Calculations on monoclinic ZrO2, space group P21/c, doped with erbium (18.8% of cation sites) and containing 4.69% compensating oxygen vacancies (stress-free, one quasi-random Zr26Er6O61 cell) with r2SCAN+rVV10 yield a mean net Bader charge of Er of 2.21 e, a mean net Bader charge of Zr of 2.67 e and a mean net Bader charge of O of -1.35 e.

Calculations on tetragonal (P42/nmc) ZrO2 with Er on 6.25% of the cation sites and compensating vacancies on 1.56% of the O sites (clamped to the polar phase's (001) plane at 0% biaxial strain, in its own lowest orientation, one quasi-random Zr30Er2O63 cell) with r2SCAN+rVV10 yield a mean net Bader charge of Er of 2.23 e, a mean net Bader charge of Zr of 2.69 e and a mean net Bader charge of O of -1.35 e.

Calculations on tetragonal (P42/nmc) Hf0.5Zr0.5O2 with Er on 6.25% of the cation sites and compensating vacancies on 1.56% of the O sites (clamped to the polar phase's (001) plane at 0% biaxial strain, in its own lowest orientation, one quasi-random Hf15Zr15Er2O63 cell) with r2SCAN+rVV10 (remark: the tetragonal cell is distorted, and is tetragonal only on average) yield a mean net Bader charge of Er of 2.23 e, a mean net Bader charge of Hf of 2.73 e, a mean net Bader charge of Zr of 2.69 e and a mean net Bader charge of O of -1.36 e.

Calculations on tetragonal (P42/nmc) ZrO2 with Er on 12.5% of the cation sites and compensating vacancies on 3.12% of the O sites (stress-free, one quasi-random Zr28Er4O62 cell) with r2SCAN+rVV10 yield a mean net Bader charge of Er of 2.23 e, a mean net Bader charge of Zr of 2.69 e and a mean net Bader charge of O of -1.36 e.

With r2SCAN+rVV10, we obtain for Er-doped polar orthorhombic Hf0.5Zr0.5O2 (Pca2₁) with Er on 6.25% of cation sites and charge-compensating vacancies on 1.56% of O sites (stress-free, one quasi-random Hf15Zr15Er2O63 cell) a mean net Bader charge of Er of 2.20 e, a mean net Bader charge of Hf of 2.73 e, a mean net Bader charge of Zr of 2.69 e and a mean net Bader charge of O of -1.36 e.

Calculations on tetragonal (P42/nmc) HfO2 with Er on 6.25% of the cation sites and compensating vacancies on 1.56% of the O sites (clamped to the polar phase's (111) plane at 0% biaxial strain, in its own lowest orientation, one quasi-random Hf30Er2O63 cell) with r2SCAN+rVV10 (remark: the tetragonal cell is distorted, and is tetragonal only on average) yield a mean net Bader charge of Er of 2.23 e, a mean net Bader charge of Hf of 2.73 e and a mean net Bader charge of O of -1.37 e.

With r2SCAN+rVV10, we obtain for monoclinic (P21/c) HfO2 with Er on 12.5% of the cation sites and compensating vacancies on 3.12% of the O sites (stress-free, one quasi-random Hf28Er4O62 cell) a mean net Bader charge of Er of 2.21 e, a mean net Bader charge of Hf of 2.71 e and a mean net Bader charge of O of -1.37 e.

With r2SCAN+rVV10, we obtain for antipolar Pbca-HfO2 with 6.25% of the host cations replaced by erbium and 1.56% of the oxygen sites left vacant to compensate (stress-free, one quasi-random Hf30Er2O63 cell) a mean net Bader charge of Er of 2.22 e, a mean net Bader charge of Hf of 2.73 e and a mean net Bader charge of O of -1.37 e.